Calculated properties

Formula; Symmetry; Method; Result
GdAuZn2; No. 63; r2SCAN; "Gd 5d orbital occupancy per atom 2.7; Gd 5d-band center vs. E_F (occupied states) -2.37 eV; Gd 4f orbital occupancy per atom 7.1; Gd 4f-band center vs. E_F (occupied states) -5.51 eV; Au 5d orbital occupancy per atom 9.6; Au 5d-band center vs. E_F (occupied states) -5.04 eV"
CsHg2InI4; No. 1; r²SCAN+rVV10; "Cs 5p orbital occupancy per atom 6.0; band center ε_5p − E_VBM of occupied Cs states -7.73 eV; Hg 5d orbital occupancy per atom 10; band center ε_5d − E_VBM of occupied Hg states -4.41 eV; In 5s orbital occupancy per atom 1.1; band center ε_5s − E_VBM of occupied In states -6.03 eV"
Zr3Ni2PtAl3; No. 189; r2SCAN; "Al 3p orbital occupancy per atom 2.4; Al 3p-band center vs. E_F (occupied states) -2.95 eV"
BaAu2GaGe; P4/nmm; r2SCAN; "Ba 5p orbital occupancy per atom 6.0; Ba 5p-band center vs. E_F (occupied states) -13.37 eV; Au 5d orbital occupancy per atom 9.6; Au 5d-band center vs. E_F (occupied states) -4.87 eV; Ga 4s orbital occupancy per atom 1.4; Ga 4s-band center vs. E_F (occupied states) -6.06 eV"
Sc2WRu3; No. 65; r2SCAN; "Sc 3d orbital occupancy per atom 1.8; Sc 3d-band center vs. E_F (occupied states) -2.53 eV; W 5d orbital occupancy per atom 4.7; W 5d-band center vs. E_F (occupied states) -3.65 eV; Ru 4d orbital occupancy per atom 7.4; Ru 4d-band center vs. E_F (occupied states) -2.83 eV"
KFe(CO)3(CN)3; R-3; r²SCAN+rVV10; "K 3p orbital occupancy per atom 6.0; band center ε_3p − E_VBM of occupied K states -9.97 eV; Fe 3d orbital occupancy per atom 6.8; band center ε_3d − E_VBM of occupied Fe states -1.67 eV; C 2p orbital occupancy per atom 2.3; band center ε_2p − E_VBM of occupied C states -3.75 eV"
C14H10F3NO; No. 2; r²SCAN+rVV10; "C 2p orbital occupancy per atom 2.7; band center ε_2p − E_VBM of occupied C states -4.85 eV; H 1s orbital occupancy per atom 0.7; band center ε_1s − E_VBM of occupied H states -5.83 eV; O 2p orbital occupancy per atom 4.7; band center ε_2p − E_VBM of occupied O states -3.12 eV"
C9H4FeN2O4; No. 14; r²SCAN+rVV10; "N 2p orbital occupancy per atom 3.2; band center ε_2p − E_VBM of occupied N states -6.61 eV; H 1s orbital occupancy per atom 0.5; band center ε_1s − E_VBM of occupied H states -8.14 eV"
Rh2CuSn; No. 123; r2SCAN; "Sn 5p orbital occupancy per atom 2.6; Sn 5p-band center vs. E_F (occupied states) -4.48 eV"
Ti2PdAl8; No. 123; r2SCAN; "Ti 3d orbital occupancy per atom 3.2; Ti 3d-band center vs. E_F (occupied states) -2.09 eV; Pd 4d orbital occupancy per atom 9.3; Pd 4d-band center vs. E_F (occupied states) -5.22 eV; Al 3p orbital occupancy per atom 2.2; Al 3p-band center vs. E_F (occupied states) -4.17 eV"
MnV5(PO4)6; No. 1; r²SCAN+U; "Mn 3d orbital occupancy per atom 5.1; band center ε_3d − E_VBM of occupied Mn states -1.97 eV; V 3d orbital occupancy per atom 3.0; band center ε_3d − E_VBM of occupied V states -2.92 eV; P 3p orbital occupancy per atom 1.0; band center ε_3p − E_VBM of occupied P states -6.85 eV"
D-type Ho2S3; -; r2SCAN; "Ho 5d orbital occupancy per atom 1.8; S 3p orbital occupancy per atom 4.7; band center ε_3p − E_VBM of occupied S states -2.19 eV"
HfTaAs; No. 62; r2SCAN; "Hf 5d orbital occupancy per atom 3.2; Hf 5d-band center vs. E_F (occupied states) -2.91 eV; Ta 5d orbital occupancy per atom 4.2; Ta 5d-band center vs. E_F (occupied states) -2.78 eV; As 4s orbital occupancy per atom 1.4; As 4s-band center vs. E_F (occupied states) -12.96 eV"
ordered Cd0.25Zn0.75O; No. 31; r2SCAN; "Cd 4d orbital occupancy per atom 9.9; band center ε_4d − E_VBM of occupied Cd states -6.96 eV; Zn 3d orbital occupancy per atom 9.9; band center ε_3d − E_VBM of occupied Zn states -4.55 eV; O 2p orbital occupancy per atom 5.4; band center ε_2p − E_VBM of occupied O states -2.84 eV"
MgPd3; Pmmn; r2SCAN; "Pd 4d orbital occupancy per atom 9.5; Pd 4d-band center vs. E_F (occupied states) -2.48 eV"
CaPd6Al4; No. 187; r2SCAN; "Pd 4d orbital occupancy per atom 9.4; Pd 4d-band center vs. E_F (occupied states) -3.58 eV; Al 3p orbital occupancy per atom 2.1; Al 3p-band center vs. E_F (occupied states) -3.54 eV"
Hf3Pd4In; P4/mmm; r2SCAN; "Hf 5d orbital occupancy per atom 2.8; Hf 5d-band center vs. E_F (occupied states) -2.92 eV; Pd 4d orbital occupancy per atom 9.2; Pd 4d-band center vs. E_F (occupied states) -3.93 eV; In 5s orbital occupancy per atom 1.1; In 5s-band center vs. E_F (occupied states) -6.46 eV"
Cs2Ru(NO)(C2O4)Cl3; No. 2; r2SCAN; "Cs 5p orbital occupancy per atom 6.0; band center ε_5p − E_VBM of occupied Cs states -6.93 eV; Ru 4d orbital occupancy per atom 6.2; band center ε_4d − E_VBM of occupied Ru states -2.75 eV; C 2p orbital occupancy per atom 1.9; band center ε_2p − E_VBM of occupied C states -6.98 eV"
La2IrAl3; R-3m; r2SCAN; "Al 3p orbital occupancy per atom 2.1; Al 3p-band center vs. E_F (occupied states) -2.83 eV"
Ba2AuS3; No. 71; r²SCAN+rVV10; "Ba 5p orbital occupancy per atom 6.0; Ba 5p-band center vs. E_F (occupied states) -13.19 eV; Au 5d orbital occupancy per atom 9.3; Au 5d-band center vs. E_F (occupied states) -4.88 eV; S 3p orbital occupancy per atom 5.2; S 3p-band center vs. E_F (occupied states) -2.97 eV"
AgCu2F8; P21/c; r2SCAN; "Ag 4d orbital occupancy per atom 9.2; band center ε_4d − E_VBM of occupied Ag states -2.11 eV; Cu 3d orbital occupancy per atom 8.8; band center ε_3d − E_VBM of occupied Cu states -2.58 eV; F 2p orbital occupancy per atom 5.6; band center ε_2p − E_VBM of occupied F states -2.85 eV"
Sr4SeBr6; No. 137; r²SCAN+rVV10; "Se 4p orbital occupancy per atom 5.5; band center ε_4p − E_VBM of occupied Se states -0.10 eV; Br 4p orbital occupancy per atom 5.8; band center ε_4p − E_VBM of occupied Br states -1.97 eV"
Sc6PdGe2; P-62m; r2SCAN; "Ge 4p orbital occupancy per atom 3.5; Ge 4p-band center vs. E_F (occupied states) -2.26 eV"
CaYZnGa; F-43m; r2SCAN; "Ga 4p orbital occupancy per atom 3.0; Ga 4p-band center vs. E_F (occupied states) -1.68 eV"
Zr5NiSb9; P4/n; r2SCAN; "Zr 4d orbital occupancy per atom 3.2; Zr 4d-band center vs. E_F (occupied states) -2.21 eV; Ni 3d orbital occupancy per atom 9.0; Ni 3d-band center vs. E_F (occupied states) -1.75 eV; Sb 5s orbital occupancy per atom 1.6; Sb 5s-band center vs. E_F (occupied states) -9.53 eV"
Y4RuGa; No. 15; r2SCAN; "Ga 4p orbital occupancy per atom 2.6; Ga 4p-band center vs. E_F (occupied states) -1.48 eV"
TaPt9Al2; No. 123; r2SCAN; "Ta 5d orbital occupancy per atom 3.8; Ta 5d-band center vs. E_F (occupied states) -4.29 eV; Pt 5d orbital occupancy per atom 9.0; Pt 5d-band center vs. E_F (occupied states) -3.83 eV; Al 3p orbital occupancy per atom 2.1; Al 3p-band center vs. E_F (occupied states) -5.08 eV"
Mg5Pd2AuIn2; No. 127; r2SCAN; "In 5p orbital occupancy per atom 2.7; In 5p-band center vs. E_F (occupied states) -2.83 eV"
RuS3O9; No. 9; r2SCAN; "Ru 4d orbital occupancy per atom 6.4; band center ε_4d − E_VBM of occupied Ru states -1.80 eV; S 3p orbital occupancy per atom 1.6; band center ε_3p − E_VBM of occupied S states -6.85 eV; O 2p orbital occupancy per atom 4.7; band center ε_2p − E_VBM of occupied O states -4.73 eV"
ordered CaNi2Sb1.5As0.5; No. 115; r2SCAN; "Ni 3d orbital occupancy per atom 9.0; Ni 3d-band center vs. E_F (occupied states) -1.89 eV; Sb 5s orbital occupancy per atom 1.7; Sb 5s-band center vs. E_F (occupied states) -10.03 eV; Sb 5p orbital occupancy per atom 4.0; Sb 5p-band center vs. E_F (occupied states) -3.63 eV"
SrMg2Au2; No. 123; r2SCAN; "Au 5d orbital occupancy per atom 9.8; Au 5d-band center vs. E_F (occupied states) -4.87 eV"
delafossite AgCoO2; R-3m; r²SCAN+U; "Ag 4d orbital occupancy per atom 9.7; band center ε_4d − E_VBM of occupied Ag states -3.47 eV; Co 3d orbital occupancy per atom 7.2; band center ε_3d − E_VBM of occupied Co states -2.21 eV; O 2p orbital occupancy per atom 5.0; band center ε_2p − E_VBM of occupied O states -3.90 eV"